Calculated properties

formula, case, theory, remark, lowest stable charge [e]
sinoite (Si2ON2), Sb dopant on a Si site (Sb(Si)), hybrid DFT (HSE06), a charge may not be stable; the carriers may be the host's own; a further charge may be stable; this method missed its lab check, -5
Si, Al at an interstitial site (Al(i)), hybrid DFT (HSE06), a further charge may be stable; a lower state may be missing; this method missed its lab check, 0.00